Crystal  Symmetry  Case  Theory  Result
GeSi7  R3, no. 146  -1.5% biaxial strain in the (0001) plane ({111} of the parent cubic lattice)  LDA  N(E) within ~0.4 eV of E_F 0.139 states/eV per atom
NbTi3O8  Cmmm, no. 65  -  GFN1-xTB (tight binding)  N(E) within ~0.4 eV of E_F 0.603 states/eV per atom
Bi2Se  P-3m1, no. 164  iron incorporated on the bismuth sublattice (Fe_{Bi}) (site 3 of 4), x_Fe = 12.5%  LDA  N(E) within ~0.4 eV of E_F 0.629 states/eV per atom; electron spin polarization in an energy window around E_F -24.13 %; cell spin magnetic moment 1.905 Bohr magnetons; largest atomic spin magnetic moment 1.831 Bohr magnetons
Be3LaYAs4  P-6m2, no. 187  -  PBE  N(E) within ~0.4 eV of E_F 0.212 states/eV per atom